Q: What does r2SCAN give for PdNi3ZrHf2As4 (Cm)?
A: The formation energy is -0.78 eV per atom.

Task: estimate the PBEsol result for LaU3As4 (Pm-3m).
Answer: formation energy -0.75 eV per atom

Q: What does r2SCAN give for Al5Co2Ta (I4/mmm)?
A: The formation energy is -0.44 eV per atom.

Task: estimate the PBEsol result for TiZr4C4N (Imm2).
Answer: formation energy -1.14 eV per atom

Q: What does PBEsol give for RuMo3N4 (P-6m2)?
A: The formation energy is -0.34 eV per atom.

Q: What does LDA give for Zr3Pt2PdAlIn2 (Amm2) (remark: doubtful: it includes the strain energy of another functional's geometry)?
A: The formation energy is -0.87 eV per atom.

Q: What does PET-OMat-S+D3(BJ) (machine-learned potential) give for ordered In0.5Ga0.5P (Cm)?
A: The formation energy is -0.28 eV per atom.

Task: estimate the r2SCAN result for Cs2Tl3Br5 (C2/m).
Answer: formation energy -1.47 eV per atom